{"compound": "layered LCO", "space_group": "R-3m", "system": "under uniaxial strain of +1.2% in the [1-100] direction", "method": "HSE06 hybrid DFT", "calculated smallest direct gap [eV]": 4.308}
{"compound": "tetragonal ordered Rh5Zn0.5Cd0.5", "space_group": "I4/mmm", "method": "SOGGA", "volume [Å³/atom]": 14}